DFT results

tungsten diselenide (P6$_{3}$/mmc) (carriers: holes, per-atom: 0.02) was studied in r²SCAN, where its superconducting critical temperature T$_{c}$ at a hole concentration of 0.02 per atom in r2SCAN equals 0.0 K, its superconducting critical temperature T$_{c}$ at a hole doping of 0.02 per atom (anisotropic theory, r2SCAN) equals 0.0 K, its λ (r2SCAN, 0.02 holes/atom) equals 0.10 and its Allen–Dynes log-average phonon frequency (0.02 holes/atom, r2SCAN) equals 15.9 meV.